{"compound": "double perovskite NiMnIn2O6", "system": "(111)-oriented surface, outermost layer 3 O, subsurface O, from the bulk band edges", "method": "r²SCAN+U", "ionization potential (IP) [eV]": 6.62}
{"compound": "Ti2O3", "space_group": "Immm", "system": "(103)-oriented surface, outermost layer TiO, subsurface O, from the bulk band edges", "method": "r²SCAN+U", "ionization potential (IP) [eV]": 3.00}
{"compound": "C12H6KN4O2S", "space_group": "P2_1/m", "system": "(001)-oriented surface, outermost layer H, subsurface H and C, from the bulk band edges", "method": "HSE06", "ionization potential (IP) [eV]": 4.15}
{"compound": "Ca5VO6", "space_group": "C2/m", "system": "(10-1) surface, ending in Ca5VO6 over Ca5VO6, from the bulk band edges", "method": "HSE06", "ionization potential (IP) [eV]": 2.64}
{"compound": "Ca2GeO4", "space_group": "Pnma", "system": "(010) surface, ending in half a plane of Ca over O, from the bulk band edges", "method": "r2SCAN", "ionization potential (IP) [eV]": 5.91}
{"compound": "ordered BeGe0.5Si0.5As2", "space_group": "I-4", "system": "(001)-oriented surface, outermost layer a half layer of As, subsurface BeGe, from the bulk band edges", "method": "HSE06", "ionization potential (IP) [eV]": 5.58}
{"compound": "TaVO4", "space_group": "I4_1md", "system": "(110)-oriented surface, outermost layer 2 O, subsurface TaV, from the bulk band edges", "method": "HSE06", "ionization potential (IP) [eV]": 7.36}
{"compound": "ordered ZnSiAs0.5P1.5", "space_group": "C2", "system": "(100)-oriented surface, outermost layer a half layer of P, subsurface ZnSi, from the bulk band edges", "method": "HSE06", "ionization potential (IP) [eV]": 6.07}